Calculated properties

| Compound | Symmetry | System | Functional | Remark | Result | expt. |
|---|---|---|---|---|---|---|
| HfSTe | P3m1, no. 156 | sheet, 3 layers | vdW-DF-C09 | - | cleaving energy 0.4 J/m^2 | - |
| C14 Mg2Y | P63/mmc | neutral Y-on-Mg antisite (site 1 of 2), 36-atom cell, Y-rich | DFT (r2SCAN) | - | formation energy 0.3 eV | - |
| rock-salt TaC | Fm-3m | (110) surface, 11.0 Å film | RPBE | doubtful: it includes the strain energy of another functional's geometry | γ_surf 3.0 J/m^2 | TaC (phase not stated): mean surface energy 1.29 J/m² (1373 K) |
| Mg4Zn2CdO7 | C2/m | - | r²SCAN+rVV10 | - | electron band mass 0.29 m_e | - |
| AgInI4 | P2/m | - | PBE+D3 | without LO-TO splitting | highest phonon wavenumber at q = 0 (without LO–TO splitting) 153 cm^-1 | - |
| In4PAs3 | P3m1, no. 156 | neutral As on the P site (As(P)), 32-atom cell, from the pure elements | PBE+D3(BJ) | doubtful: it includes the strain energy of another functional's geometry | formation energy -0.1 eV | - |
| GaAl4P5 (100) | I-4m2, no. 119 | 5.8 Å film | DFT (r2SCAN) | - | E_vac − E_VBM 5.8 eV | - |
| hcp La | P63/mmc | (0001) surface, 6.0 Å film | r²SCAN+D3(BJ) | - | computed band gap 0.0 eV | bulk La (phase not stated): band gap 0 eV (a metal, no gap) |
| Nb2MoSi6 | C222 | neutral Mo vacancy, 36-atom cell | optB88-vdW | - | mean density of states in a window of roughly ±0.4 eV centred on EF 0.332 states/eV per atom | - |
| Nb5Se2S2 (001) | C2/m, no. 12 | 20.8 Å film | DFT (PBEsol) | - | vacuum work function 3.6 eV | - |
| RuNiAl2 | P4/mmm, no. 123 | - | DFT (PBEsol) | - | incompressibility 192 GPa | - |
| NbSe2 | P63/mmc | sheet, 4 layers | DFT (LDA) | - | cleaving energy 0.4 J/m^2 | - |